Computed values

Pca2_1 Hf₀.₅Zr₀.₅O₂ (100) slab in vacuum (6 cation layers), P along c, Hf/Zr alternating planes, 1×2, bare, 2×Lu_Hf and 1×V_O per 51 Å² cell, dopants in cation layer 2 from the undoped film's lower-vacuum-level face
functional: r²SCAN+rVV10
remark: not checked against measurements; the doped film is only metastable
effective coordination number averaged over Lu sites: 5.75
average nearest-neighbor bond length of Lu: 2.167 angstrom
⟨q_Bader⟩ of Lu: 2.08 e
shortest Lu–Lu distance: 3.44 angstrom
d_min(Lu–V_O): 2.05 angstrom
average change in bond vectors far from the dopants: 0.02 angstrom